Simulation summary

Calculations on a Hf atom (bonded to 4 Cl, and to 2 O of the surface) of intact adsorbed HfCl4 on OH-terminated amorphous HfO2 (6.7 OH nm⁻²) (surface coverage 0.84 nm⁻²) with HSE06 ΔSCF on r2SCAN+rVV10 geometries (remark: not checked against measurements; one small patch, and a learned potential made the glass; less sure for a transition metal in a compound) yield a Hf 4f7/2 binding energy shift relative to Hf bonded to 4 Cl in gas-phase HfCl4 of -2.46 eV. With PBEsol on rescaled r2SCAN geometries, we obtain for a free-standing 1.04 nm thick (100) film of RhAl (Pm-3m) (7 atomic layers, both faces Al-terminated, 300 K, current along [011]) (remark: not checked against measurements; the relaxation wasn't fully converged; functionals differ widely on its moments) a ballistic Landauer conductance per width of 10.2 G₀/nm, an area-specific ballistic conductance G_bal/A of 0.761 ×10¹⁵ S/m², a ballistic conductance per unit area relative to bulk of 1.80, a conductivity relative to bulk at the same constant relaxation time of 1.03 and a G↑/(G↑ + G↓) in the ballistic limit (↑ = majority spin) of 58 %. With CCSD(T)//ωB97X-D3(BJ), we obtain for the gas-phase dissociation SnMe2Br2 → SnMeBr2 + CH3 (remark: not checked against measurements) a bond dissociation energy D_0 of 2.89 eV. Calculations on the nitrogen–vacancy pair (N_Si–V_Si) in diamond cubic Si (charge +1, C3v symmetry, atom: the defect's N, with 3 Si as neighbours) with r2SCAN meta-GGA yield a largest principal self-force constant with all other atoms frozen of 19.1 eV/Å², a self-force constant along the middle principal axis with the rest of the lattice frozen of 19.0 eV/Å² and an on-site IFC (softest axis, other atoms fixed) of 5.97 eV/Å². Calculations on AlClF2 on the Al-terminated (110) surface of Al3Ti with RPBE//rev-vdW-DF2 (remark: the same calculation in rev-vdW-DF2 missed its lab check on binding energies) yield a harmonic Gibbs free energy of adsorption at 10 Pa and 200 °C of -0.21 eV, a harmonic Gibbs free energy of adsorption at 10 Pa and 300 °C of 0.05 eV and a harmonic Gibbs free energy of adsorption at 10 Pa and 400 °C of 0.31 eV. Calculations on the gas-phase dissociative ionization e⁻ + SiH(OEt) → SiH + OEt⁺ (rearranged) + 2 e⁻ with ωB97M-V//ωB97X-D3(BJ) (remark: not checked against measurements) yield a thermochemical threshold E_th(0 K) of 10.93 eV. With harmonic transition-state theory on rev-vdW-DF2, we obtain for the reaction Ru(cymene)(tmm)* + O* → Ru(cyclo[C(C(CH3)2)CHCHC(CH3)CHCH])(tmm)* + OH* on Ru(0001) (cymene: p-cymene, tmm: trimethylenemethane) (remark: this method missed its lab check on barriers; only an estimate, as no saddle converged) a log10 k_fwd (s⁻¹ per site, unit coverages) at 200 °C of -0.7, a log10 k_fwd (s⁻¹ per site, unit coverages) at 300 °C of 1.7, a log10 k_fwd (s⁻¹ per site, unit coverages) at 400 °C of 3.3 and a 300 °C reverse rate constant per site at unit coverages, log10(k/s⁻¹) of -19.5. With r2SCAN on r2SCAN+rVV10 geometries, we obtain for one CO molecule in densified SiO2 glass (diffusion bottleneck of a single cell, in an Si9O9 ring, centered 2.03 Å from the closest atom of the guest-free glass, closest contact d(C–O) = 2.32 Å) (remark: not checked against measurements; the glass is a bond-switching model) an energy barrier for permeation from the gas phase to the highest saddle point on the most favourable path through the glass of 1.43 eV and a migration barrier from the lowest-energy site to the highest saddle point on the most favorable path through the glass of 1.49 eV.